DFT results

With HSE06 (partly with r2SCAN force constants) + T-matrix and Boltzmann transport, we obtain for copper substituting for silicon in 4H-SiC [#186] (4H polytype, hexagonal (h) Si site, neutral, 3 unpaired electrons, 1e20 defects/cm³) (remark: the same calculation in r2SCAN missed its lab check; leaves out scattering by the defect's spin or reorientation; from a small supercell, whose images affect the defect strongly) a mean phonon-defect scattering rate from the force-constant change alone (2 THz) of 0.13 ns⁻¹, a mean phonon-defect scattering rate from the force-constant change alone (3 THz) of 0.70 ns⁻¹, a mean phonon-defect scattering rate from the force-constant change alone (4 THz) of 2.4 ns⁻¹, a mean phonon-defect scattering rate from the force-constant change alone (6 THz) of 24 ns⁻¹, a mean phonon-defect scattering rate from the force-constant change alone (8 THz) of 140 ns⁻¹ and a mean phonon-defect scattering rate from the force-constant change alone (12 THz) of 98 ns⁻¹.